Calculated properties

Within GGA-PBEsol, the (11-20) surface of PtSeTe in P3m1 (9.8 Å film) is found to have a ⟨dNN⟩ of 2.496 Å, a film thickness measured between the outermost atomic centers of 7.508 Å and a shortest interatomic contact of 2.429 Å.